First-principles data

With PBEsol, we obtain for a Pt adatom on Pd(111) a distance to the nearest Pd atom (at its lowest site) of 2.52 Å, a height above the clean surface's outermost atom (at its lowest site) of 1.87 Å, a Bader charge (at its lowest site) of -0.13 e, a magnitude of its Hirshfeld spin moment (at its lowest site) of 0.00 μB and an energy in the hcp hollow less that in the fcc hollow of 0.136 eV.